Simulation summary

## interstitial H in a stack of amorphous SiO2 between TaN(001) electrodes with 4.0 extra O per nm², 8.2 Å off the electrode's outermost plane at interface 1, located in a-SiO2, 8.0×10¹³ per cm²
DFT (r2SCAN) results
remark: one site in one model
electrons donated by the defect to the electrode (Bader): -0.62
net Bader charge of the H atom: -0.70 e
nearest-neighbour distance of the H atom (H–Si): 1.47 Å

## F on O's site in a stack of amorphous HfO2 between Ru(0001) electrodes, 3.0 Å from the electrode's outer plane at interface 1, in the amorphous HfO2, at a site bonded to 3 Hf + 1 Ru, 10.5×10¹³ per cm²
hybrid DFT (HSE06) results
remark: one site in one model; the defect moves or rebonds away from this site; includes another atom's leaving its site; run without spin
electrons donated by the defect to the electrode (Bader): 0.35
net Bader charge of the F atom: -0.82 e

## Mg substituting for Hf in a Ti3AlC(001)/monoclinic HfO2(001)/Ti3AlC(001) stack, 2.9 Å from the electrode surface plane at interface 1, coordinated by 6 O, 7.5×10¹³ cm⁻²
DFT (r2SCAN) results
remark: one site in one model
electrons donated by the defect to the electrode (Bader): -0.30
nearest-neighbour distance of the Mg atom (Mg–O): 1.95 Å
net Bader charge of the Mg atom: 1.76 e

## Ti on Hf's site in a stack of amorphous HfO2 between TiN(001) electrodes, 2.1 Å from the electrode's outer plane at interface 1, at a site bonded to 1 N + 5 O, 8.6×10¹³ per cm²
DFT (PBEsol) results
remark: one site in one model
electrons donated by the defect to the electrode (Bader): -0.33
net Bader charge of the Ti atom: 1.98 e

## F on O's site in a stack of monoclinic HfO2(010) between Pt(111) electrodes, 2.4 Å from the electrode's outer plane at interface 1, at a site bonded to 2 Hf + 1 Pt, 9.4×10¹³ per cm²
DFT (r2SCAN) results
remark: one site in one model
electrons donated by the defect to the electrode (Bader): 0.36
nearest-neighbour distance of the F atom (F–Hf): 2.11 Å
net Bader charge of the F atom: -0.80 e

## F_i in the W(110)-electrode/amorphous SiO2/W(110)-electrode stack with 1.8 nm⁻² of excess O, 1.6 Å from the outermost atomic plane of the electrode at interface 1, 8.8×10¹³ cm⁻²
DFT (r2SCAN) results
remark: one site in one model
electrons donated by the defect to the electrode (Bader): -0.67
nearest-neighbour distance of the F atom (F–W): 2.12 Å
net Bader charge of the F atom: -0.74 e

## C on O's site in a stack of amorphous Al2O3 between W(110) electrodes with 6.2 more O per nm², 1.2 Å from the electrode's outer plane at interface 1, at a site bonded to 1 Al + 3 W, 8.8×10¹³ per cm²
DFT (PBEsol) results
remark: one site in one model
electrons donated by the defect to the electrode (Bader): -0.28
net Bader charge of the C atom: -1.69 e

## interstitial O in a stack of monoclinic ZrO2(010) between TiN(001) electrodes with 5.5 extra O per nm², interface 1, 4.3 Å between the defect and the outermost electrode plane, in m-phase ZrO2, 9.2·10¹³ cm⁻²
DFT (r2SCAN) results
remark: one site in one model; the defect moves or rebonds away from this site
electrons donated by the defect to the electrode (Bader): -0.96
net Bader charge of the O atom: -1.33 e
nearest-neighbour distance of the O atom (O–Zr): 2.08 Å

## oxygen vacancy in TaN(001)/amorphous HfO2/TaN(001) capacitor stack with 4.8 nm⁻² of additional oxygen, 4-fold Hf-coordinated site in a-HfO2, 9.6 Å from the electrode's outermost plane at interface 2, 8.0×10¹³ cm⁻²
LAK results
remark: one site in one model; unstable Bader basins
electrons donated by the defect to the electrode (Bader): 0.00

## interstitial H in a TaC(001)/m-HfO2(001)/TaC(001) stack, 1.9 Å from the outermost atomic plane of the electrode at interface 1, 7.5×10¹³ cm⁻²
DFT (r2SCAN) results
remark: one site in one model
electrons donated by the defect to the electrode (Bader): -0.45
nearest-neighbour distance of the H atom (H–Ta): 1.97 Å
net Bader charge of the H atom: -0.57 e

## Cl on O's site in a stack of amorphous Al2O3 between TaN(001) electrodes with 4.8 more O per nm², 2.0 Å from the outermost electrode layer at interface 1, site with 2 Al + 1 Ta nearest neighbours, areal density 8.0×10¹³ cm⁻²
LAK results
remark: one site in one model
electrons donated by the defect to the electrode (Bader): 0.46
net Bader charge of the Cl atom: -0.83 e

## N on O's site in a stack of amorphous SiO2 between Ru(0001) electrodes with 1.1 more O per nm², 4.4 Å from the electrode's outer plane at interface 1, in the amorphous SiO2, at a site bonded to 2 Si, 10.5×10¹³ per cm²
DFT (r2SCAN) results
remark: one site in one model
electrons donated by the defect to the electrode (Bader): -0.41
net Bader charge of the N atom: -2.14 e
nearest-neighbour distance of the N atom (N–Si): 1.65 Å

## an O vacancy in a stack of amorphous HfO2 and amorphous SiO2 between TiN(001) electrodes with 1.7 more O per nm², 2.0 Å from the electrode's outer plane at interface 2 (with the amorphous SiO2), at a site bonded to 1 Si + 1 Ti, 8.6×10¹³ per cm²
DFT (PBEsol) results
remark: one site in one model
electrons donated by the defect to the electrode (Bader): 0.23

## interstitial O in a TiN(001)/a-Al2O3/TiN(001) stack, 2.0 Å from the outermost atomic plane of the electrode at interface 2, 8.6×10¹³ cm⁻²
DFT (PBEsol) results
remark: one site in one model
electrons donated by the defect to the electrode (Bader): -1.17
net Bader charge of the O atom: -1.45 e

## La_Al in an amorphous-Al2O3 stack between Mo(110) electrodes carrying 6.2×10¹⁴ additional O per cm², 5-fold O-coordinated site in a-Al2O3, 5.5 Å from the electrode's outermost plane at interface 1, 8.9×10¹³ cm⁻²
DFT (r2SCAN) results
remark: one site in one model; the defect moves or rebonds away from this site; another charge is nearly as low
electrons donated by the defect to the electrode (Bader): -0.20
net Bader charge of the La atom: 2.23 e
nearest-neighbour distance of the La atom (La–O): 2.29 Å

## interstitial F in a stack of orthorhombic Hf0.5Zr0.5O2 between TiN(111) electrodes with 5.6 more O per nm², 2.1 Å from the outermost atomic plane of the electrode at interface 2, 6.3×10¹³ cm⁻²
DFT (PBEsol) results
remark: one site in one model
electrons donated by the defect to the electrode (Bader): -0.28
net Bader charge of the F atom: -0.77 e